Simulation summary

r2SCAN run on KMgSbCl6 (space group P312), Ge substituting for Sb, 25% Ge finished: computed widest band gap in the vicinity of the Fermi level = 2.394 eV, computed highest occupied to lowest unoccupied eigenvalue gap = 0.520 eV
BEEF-vdW run on CaGa4O7 (space group C2/c, monoclinic) finished: computed widest band gap in the vicinity of the Fermi level = 2.875 eV, computed highest occupied to lowest unoccupied eigenvalue gap = 2.875 eV
PBEsol run on HgZn5Se6 (space group P1), Cu substituting for Zn (site 1 of 5), 1 in 20 finished: computed widest band gap in the vicinity of the Fermi level = 0.626 eV, computed highest occupied to lowest unoccupied eigenvalue gap = 0.000 eV
r2SCAN+rVV10 run on Ga2AlBP4 (space group P3m1, trigonal), S-for-P substitution (next to 1 Al and 3 Ga), sublattice concentration 1/16 finished: computed widest band gap in the vicinity of the Fermi level = 1.049 eV, computed highest occupied to lowest unoccupied eigenvalue gap = 0.000 eV
vdW-DF-cx run on KLaSiSe4 (space group P21), neutral Se vacancy (site 2 of 4), 28-atom cell finished: computed widest band gap in the vicinity of the Fermi level = 1.773 eV, computed highest occupied to lowest unoccupied eigenvalue gap = 1.773 eV
HSE06 run on Ba2LaRuO6 (space group R-3, rhombohedral), neutral antisite La on the Ba sublattice, 30-atom host supercell (remark: not the ground state; doubtful) finished: computed widest band gap in the vicinity of the Fermi level = 1.027 eV
HSE06 run on Sr3In2P4 (space group Pnnm, orthorhombic) finished: computed widest band gap in the vicinity of the Fermi level = 1.335 eV, computed highest occupied to lowest unoccupied eigenvalue gap = 1.335 eV
HSE06 run on zircon-type bismuth vanadium tetraoxide finished: computed widest band gap in the vicinity of the Fermi level = 3.871 eV, computed highest occupied to lowest unoccupied eigenvalue gap = 3.871 eV
HSE06 run on HgZn2SeTe2 (space group Cm), I substituting for Te (site 3 of 4), 12.5% I finished: computed widest band gap in the vicinity of the Fermi level = 0.388 eV, computed highest occupied to lowest unoccupied eigenvalue gap = 0.000 eV
evGW@r2SCAN run on LiTl2GaF6 (space group P-3m1, trigonal), neutral vacant Tl site, 30-atom host supercell (remark: doubtful) finished: computed widest band gap in the vicinity of the Fermi level = 4.237 eV
WC run on BaMg2P2 (space group I4/mmm, tetragonal) finished: computed widest band gap in the vicinity of the Fermi level = 0.667 eV, computed highest occupied to lowest unoccupied eigenvalue gap = 0.667 eV
r2SCAN+rVV10 run on HgZn3S4 (space group Pmn21, orthorhombic), Cd-for-Zn substitution (site 1 of 2), sublattice concentration 1/12 finished: computed widest band gap in the vicinity of the Fermi level = 1.669 eV, computed highest occupied to lowest unoccupied eigenvalue gap = 1.669 eV
HISS run on Ca2Ta2O7 (space group Fd-3m) finished: computed widest band gap in the vicinity of the Fermi level = 4.656 eV, computed highest occupied to lowest unoccupied eigenvalue gap = 4.656 eV
revPBE0 run on y-YPS finished: computed widest band gap in the vicinity of the Fermi level = 7.966 eV, computed highest occupied to lowest unoccupied eigenvalue gap = 7.966 eV
HSE06 run on AgAlGeSe4 (space group I-4, tetragonal), Cl-for-Se substitution, sublattice concentration 1/20 finished: computed widest band gap in the vicinity of the Fermi level = 1.091 eV, computed highest occupied to lowest unoccupied eigenvalue gap = 1.091 eV, total spin moment per cell = 1 μ_B, maximum spin magnetic moment on a single atom = 0.245 μ_B [measured: undoped AgAlGeSe4 (phase not stated): band gap = 2.02 eV]
HSE06 run on Sr2GeO4 (space group I4/mmm), neutral Sr interstitial, 35-atom cell finished: computed widest band gap in the vicinity of the Fermi level = 2.752 eV, computed highest occupied to lowest unoccupied eigenvalue gap = 2.554 eV